Simulation summary

compound	space group	system	method	lowest optical-branch frequency at the BZ center (negative for an imaginary mode) [cm⁻¹]
Al1 Sb1	Cmcm, #63	uniaxial strain ∥ [010]: +3%, transverse dimensions constant	PET-OMat-S (machine-learned potential)	55.55